Simulation summary

DFT (r2SCAN) predicts that Fe4CoGa2 in R-3m, No. 166 has a Ga quadrupolar coupling magnitude of 6.60 MHz and a highest nuclear quadrupole resonance frequency of gallium of 3.30 MHz.
DFT (r2SCAN) gives ScNbGa in P4/nmm, No. 129 a Nb quadrupolar coupling magnitude of 24.1 MHz, a highest nuclear quadrupole resonance frequency of niobium of 4.02 MHz, a gallium electric field gradient (V_zz) of -3.50 ×10²¹ V/m², an electric field gradient asymmetry η at the gallium nucleus of 0.00, a Ga quadrupolar coupling magnitude of 14.5 MHz and a highest nuclear quadrupole resonance frequency of gallium of 7.24 MHz.
DFT (r2SCAN) predicts that MgRuZn in Imma, No. 74 has a Ru quadrupolar coupling magnitude of 78.6 MHz, a highest nuclear quadrupole resonance frequency of ruthenium of 21.4 MHz, a zinc electric field gradient (V_zz) of -10.7 ×10²¹ V/m², an electric field gradient asymmetry η at the zinc nucleus of 0.69, a Zn quadrupolar coupling magnitude of 31.4 MHz and a highest nuclear quadrupole resonance frequency of zinc of 8.75 MHz.
DFT (r2SCAN) gives Ba2Au4Sn3Sb in P-4m2, No. 115 a Sb quadrupolar coupling magnitude of 210 MHz and a highest nuclear quadrupole resonance frequency of antimony of 63.0 MHz.
DFT (r2SCAN) predicts that LaOTeS2 in P4/nmm, No. 129 has an O quadrupolar coupling magnitude of 0.604 MHz, a highest nuclear quadrupole resonance frequency of oxygen of 0.181 MHz, a tellurium electric field gradient (V_zz) of 21.3 ×10²¹ V/m² and an electric field gradient asymmetry η at the tellurium nucleus of 0.00.
DFT (r2SCAN) gives NbNiCuZn in P4mm a Ni quadrupolar coupling magnitude of 1.61 MHz, a highest nuclear quadrupole resonance frequency of nickel of 0.803 MHz, a copper electric field gradient (V_zz) of -0.58 ×10²¹ V/m², an electric field gradient asymmetry η at the copper nucleus of 0.00, a Cu quadrupolar coupling magnitude of 3.07 MHz and a highest nuclear quadrupole resonance frequency of copper of 1.54 MHz.
r2SCAN+U predicts that MnGeO4 in Cmmm, No. 65 has a Ge quadrupolar coupling magnitude of 16.5 MHz and a highest nuclear quadrupole resonance frequency of germanium of 2.68 MHz.
r2SCAN+rVV10 gives C36H30Ge2O2 in P-1, No. 2 an O quadrupolar coupling magnitude of 17.4 MHz and a highest nuclear quadrupole resonance frequency of oxygen of 4.92 MHz.
DFT (r2SCAN) predicts that CsZn4(BO3)(PO4)2 in P2_1/m, No. 11 has a B quadrupolar coupling magnitude of 2.51 MHz, a highest nuclear quadrupole resonance frequency of boron of 1.26 MHz, a phosphorus electric field gradient (V_zz) of 2.37 ×10²¹ V/m² and an electric field gradient asymmetry η at the phosphorus nucleus of 0.22.
DFT (r2SCAN) gives ScMg2Cu in I4/mmm a Cu quadrupolar coupling magnitude of 1.97 MHz and a highest nuclear quadrupole resonance frequency of copper of 0.986 MHz.
DFT (r2SCAN) gives LaRhGa2Al4 in P4/mmm an Al quadrupolar coupling magnitude of 8.28 MHz and a highest nuclear quadrupole resonance frequency of aluminum of 2.45 MHz.
r2SCAN+U gives CaNi2O4 in P-1, No. 2 a Ni quadrupolar coupling magnitude of 10.1 MHz and a highest nuclear quadrupole resonance frequency of nickel of 5.52 MHz.
r2SCAN+U gives Ba2SrPuO6 in P2_1/c, No. 14 a Sr quadrupolar coupling magnitude of 11.5 MHz and a highest nuclear quadrupole resonance frequency of strontium of 1.89 MHz.
r2SCAN+rVV10 gives CrTi3S8 in R-3m, No. 166 a Ti quadrupolar coupling magnitude of 12.0 MHz and a highest nuclear quadrupole resonance frequency of titanium of 2.57 MHz.
DFT (r2SCAN) gives Mg2NiZn3 in R-3m, No. 166 a Zn quadrupolar coupling magnitude of 17.8 MHz and a highest nuclear quadrupole resonance frequency of zinc of 5.30 MHz.
DFT (r2SCAN) gives Na2MnIr2S6 in C2/m a Mn quadrupolar coupling magnitude of 17.3 MHz and a highest nuclear quadrupole resonance frequency of manganese of 4.68 MHz.
r2SCAN+rVV10 gives CsCuAm2S4 in Cmcm, No. 63 a Cu quadrupolar coupling magnitude of 11.8 MHz and a highest nuclear quadrupole resonance frequency of copper of 6.23 MHz.
DFT (r2SCAN) predicts that CaZnPb in P63/mmc has a Zn quadrupolar coupling magnitude of 23.1 MHz, a highest nuclear quadrupole resonance frequency of zinc of 6.92 MHz, a lead electric field gradient (V_zz) of -12.2 ×10²¹ V/m² and an electric field gradient asymmetry η at the lead nucleus of 0.00.
r2SCAN+U+rVV10 predicts that CsInVBr6 in P312, No. 149 has an In quadrupolar coupling magnitude of 8.88 MHz, a highest nuclear quadrupole resonance frequency of indium of 1.48 MHz, a vanadium electric field gradient (V_zz) of 0.191 ×10²¹ V/m², an electric field gradient asymmetry η at the vanadium nucleus of 0.10, a V quadrupolar coupling magnitude of 0.241 MHz and a highest nuclear quadrupole resonance frequency of vanadium of 0.052 MHz.
r2SCAN+U gives MnAlO4 in I4_1md, No. 109 an Al quadrupolar coupling magnitude of 2.05 MHz and a highest nuclear quadrupole resonance frequency of aluminum of 0.592 MHz.
DFT (r2SCAN) predicts that CaMgIn in Pnma, No. 62 has a Mg quadrupolar coupling magnitude of 3.12 MHz, a highest nuclear quadrupole resonance frequency of magnesium of 0.898 MHz, an indium electric field gradient (V_zz) of 7.68 ×10²¹ V/m², an electric field gradient asymmetry η at the indium nucleus of 0.55, an In quadrupolar coupling magnitude of 143 MHz and a highest nuclear quadrupole resonance frequency of indium of 23.3 MHz.
DFT (r2SCAN) predicts that CuSb2 in Pnnm has a Sb quadrupolar coupling magnitude of 97.0 MHz and a highest nuclear quadrupole resonance frequency of antimony of 27.5 MHz.
DFT (r2SCAN) gives vanadium digermanide in I4/mmm, No. 139 a Ge quadrupolar coupling magnitude of 2.28 MHz and a highest nuclear quadrupole resonance frequency of germanium of 0.380 MHz.
DFT (r2SCAN) predicts that ordered Hf0.5Zr0.5C in R-3m, No. 166 has a Zr quadrupolar coupling magnitude of 0.540 MHz, a highest nuclear quadrupole resonance frequency of zirconium of 0.162 MHz and a carbon electric field gradient (V_zz) of 0.00 ×10²¹ V/m².